Simulation summary

perovskite SrZrO3 with 2 substitutional Er_Zr and 1 V_O in 8 formula units, lowest arrangement found, stress-free, space group Pm, pseudocubic axes a ≤ b ≤ c by r2SCAN+rVV10 (remark: not checked against measurements) → lattice constant a 4.106 Å, lattice constant b 4.131 Å, lattice constant c 4.140 Å, volume per formula unit 70.23 Å³, mean bond angle at the anions that join octahedra 154.1 degrees, largest deviation of a cell angle from 90° 0.6 degrees
layered hexagonal (held flat) GaN with Lu on 33.3% of the cation sites, clamped to the wurtzite phase's (0001) plane at -2% biaxial strain, one quasi-random Ga32Lu16N48 cell by DFT-LDA (remark: not checked against measurements) → lattice constant a 3.260 Å, lattice constant c 5.373 Å
zinc blende Al0.75Sc0.25N with Mg on 8.33% of the cation sites and Si on 8.33% of the cation sites, stress-free, one quasi-random Al28Sc12Si4Mg4N48 cell by r2SCAN meta-GGA (remark: not checked against measurements) → lattice constant a 4.505 Å
layered hexagonal AlN (layers constrained to be planar) co-doped with 2.08% Hf on the cation sublattice and 2.08% C on the anion sublattice, stress-free, one quasi-random Al47HfCN47 cell by r2SCAN meta-GGA (remark: not checked against measurements) → lattice constant a 3.304 Å, lattice constant c 4.167 Å
copper(I) iodide (F-43m, #216) by DFT (PBEsol) → lattice constant a 5.939 Å
layered hexagonal (held flat) GaN with Zn on 8.33% of the cation sites and Ti on 8.33% of the cation sites, clamped to the wurtzite phase's (0001) plane at 0% biaxial strain, one quasi-random Ga40Zn4Ti4N48 cell by DFT (PBEsol) (remark: not checked against measurements) → lattice constant a 3.199 Å, lattice constant c 4.970 Å
zb-Zn0.67Mg0.33O:Ca with Ca on 16.7% of cation sites, stress-free, one quasi-random Zn24Mg16Ca8O48 cell by r2SCAN+rVV10 (remark: not checked against measurements) → lattice constant a 4.641 Å
Na-doped rocksalt ZnO with 4.17% cation substitution and charge-compensating vacancies on 2.08% of the oxygen sites, stress-free, one quasi-random Zn46Na2O47 cell by DFT-LDA (remark: not checked against measurements) → lattice constant a 4.221 Å
zb-BeO:Zn with Zn on 50% of cation sites, stress-free, one quasi-random Be24Zn24O48 cell by r2SCAN meta-GGA (remark: not checked against measurements) → lattice constant a 4.173 Å
polar orthorhombic (Pca21) Hf0.75Zr0.25O2 with Mg on 6.25% of the cation sites and compensating vacancies on 3.12% of the O sites, stress-free, one quasi-random Hf23Zr7Mg2O62 cell by r2SCAN+rVV10 (remark: not checked against measurements) → lattice constant a 5.212 Å, lattice constant b 5.033 Å, lattice constant c 5.068 Å
perovskite-type BaZrO3 in which hafnium replaces 6 of the zirconium atoms in 8 formula units, one quasi-random cell, stress-free, space group Pmma, pseudocubic axes a ≤ b ≤ c by DFT (PBEsol) (remark: not checked against measurements; its symmetry isn't settled) → lattice constant a 4.160 Å, lattice constant b 4.160 Å, lattice constant c 4.169 Å, volume per formula unit 72.15 Å³, mean bond angle at the anions that join octahedra 175.3 degrees
planar-constrained layered-hexagonal ZnO:Se (Se on 4.17% of anion sites), stress-free, Zn48O46Se2 cell by r2SCAN+rVV10 (remark: not checked against measurements) → lattice constant a 3.430 Å, lattice constant c 4.561 Å
polar o-HfO2 co-doped on the cation sublattice with Ca (3.12%) and Ta (6.25%), stress-free, one quasi-random Hf29Ta2CaO64 cell by HSE06 hybrid DFT (remark: not checked against measurements) → lattice constant a 5.248 Å, lattice constant b 5.032 Å, lattice constant c 5.064 Å
(Zn, Ti) co-doped layered hexagonal Al0.67Sc0.33N with 2.08% Zn and 2.08% Ti on the cation sites, layers held flat, stress-free, one quasi-random Al30Sc16TiZnN48 cell by DFT-LDA (remark: not checked against measurements) → lattice constant a 3.412 Å, lattice constant c 4.239 Å
sphalerite-type ZnO with In occupying 12.5% of the cation sublattice and compensating vacancies occupying 6.25% of it, stress-free, one quasi-random Zn39In6O48 cell by r2SCAN+rVV10 (remark: not checked against measurements) → lattice constant a 4.559 Å
Bi/Li-substituted SrZrO3 in the perovskite structure (1 Sr-site Bi and 1 Sr-site Li per 8 f.u.), lowest arrangement found, stress-free, space group Pm, pseudocubic axes a ≤ b ≤ c by DFT (PBEsol) (remark: not checked against measurements) → lattice constant a 4.062 Å, lattice constant b 4.076 Å, lattice constant c 4.081 Å, volume per formula unit 67.57 Å³, mean bond angle at the anions that join octahedra 152.4 degrees, largest deviation of a cell angle from 90° 0.9 degrees